We ran r2SCAN on a (11-20)-oriented SrIrGaO6 surface (P312, No. 149) (7.7-Å-thick slab) and found that its near-Fermi-level density of states (DOS, window half-width ≈ 0.2 eV) is 0.405 states/eV per atom.

When a (110)-oriented MgTa4Rh5 surface (P4/mmm, No. 123) (8.2-Å-thick slab) is calculated with PBEsol, the near-Fermi-level density of states (DOS, window half-width ≈ 0.2 eV) is 0.988 states/eV per atom.

When a (10-11)-oriented Pt4Ag surface (R-3m, No. 166) (7.2-Å-thick slab) is calculated with HSE06, the near-Fermi-level density of states (DOS, window half-width ≈ 0.2 eV) is 0.760 states/eV per atom.

We ran HISS on TiIr2RhAl4 (R-3m, No. 166) (remark: not the ground state) and found that its near-Fermi-level density of states (DOS, window half-width ≈ 0.2 eV) is 0.240 states/eV per atom, its near-EF spin polarization is 56.96 % and its highest spin moment of any atom is 1.169 μB.